InGaZnO4 in the amorphous phase, Zn atom (with a share of the trapped electrons; neighbours O at 1.92, 2.08 and 2.19 Å; nearest metal Ga at 2.41 Å; 2.47 Å from the defect) at interstitial H (charge -1; as a hydroxyl; nearest metals Zn at 2.5 Å, Zn at 2.6 Å, In at 2.6 Å, In at 2.8 Å and Ga at 2.9 Å) by r2SCAN ΔSCF (remark: not checked against measurements; a learned potential made the glass; metals trap two of the electrons, and in HSE06 such forms are almost never as stable as charge +1; includes a lasting rearrangement of the glass; without the cell's charged background, about 0.2 eV higher per unit of positive charge) -> core-electron binding energy shift ΔCEBE of Zn 2p from the Zn mean in the defect-free film 0.00 eV